Simulation summary

Q: What does r²SCAN give for an In atom (neighbours O at 2.10, 2.12, 2.19, 2.23, 2.26 and 2.38 Å; nearest metal Ga at 2.98 Å; 4.91 Å from the defect) at an O vacancy (charge +1; the missing O was bonded to 2 Ga and 1 Zn; nearest metals Ga at 1.8 Å, Zn at 2.0 Å, In at 2.5 Å, Ga at 3.0 Å and Zn at 3.2 Å) in a-In–Ga–Zn–O with cation ratio In:Ga:Zn = 2:3:1 (remark: a learned potential made the glass; it may ionize in a larger cell; this form is never the stable one in HSE06)?
A: The l = 0 component of the spin population in the atom's PAW augmentation sphere is 0.007 electrons, the np↑ − np↓ within the atomic PAW sphere is 0.002 electrons and the l = 2 spin population in the atom's PAW augmentation sphere is 0.001 electrons.

Task: estimate the r²SCAN result for Se on O's site in monoclinic ZrO2 [P21/c] (in its lowest form at each charge) (remark: the supercell may bias an open shell's anisotropy; not checked against measurements).
Answer: slope of defect formation energy vs. (001) biaxial tensile strain, charge state -1, Fermi level at VBM -366 meV/% and strain sensitivity of the charged-state formation energy at the VBM, q = -1, uniaxial tensile stress along [100], signed per unit tensile strain -62 meV/%

Task: estimate the ωB97M-V without VV10//ωB97X-D3(BJ) result for gaseous Hf(OMe)2 (name: dimethoxohafnium) (remark: not checked against measurements).
Answer: rotationally averaged electronic polarisability in the static limit 16.3 Å3

Task: estimate the RPBE//rev-vdW-DF2 result for the step in which adsorbed Ir(CH3)(CO)3 and adsorbed H react to give adsorbed Ir(CO)3 and adsorbed CH4 on Al/Ir-terminated IrAl(110).
Answer: E_act vs. separately adsorbed reactants 1.03 eV